According to GGA-PBEsol, the neutral point defect V_Zn (3-fold site) in Zn3ScMg in P21/m, no. 11 (40-atom host supercell) has an electronic DOS in a window of about ±0.4 eV centered on the Fermi energy of 0.552 states/eV per atom.